DFT results

compound  symmetry  system  functional  result
In3Ga3WO12  R3, #146  -  DFT (PBE)  conduction-band effective mass 0.26 m₀
Ga2NAs  P3m1, #156  -  SCAN  DOS within ~0.2 eV of EF 0.121 states/eV per atom
B2NP  Amm2, #38  P = 2 GPa  rVV10  average volume per atom 12.1 Å3/atom
VWN2  Amm2  -1.5% uniaxial strain along [001]  DFT (PBEsol)  largest N–ligand distance in the first coordination shell 2.137 Å; strain averaged over the two transverse directions 0.300 %